{"compound": "rhombohedral CsYTlInI6", "space_group": "R3", "method": "PET-OMat-S (machine-learned potential)", "bulk modulus K [GPa]": 9}
{"compound": "monoclinic Cs2AcLaS3O", "space_group": "Pm", "method": "MACE-MPA-0+D3(BJ) (machine-learned potential)", "bulk modulus K [GPa]": 31}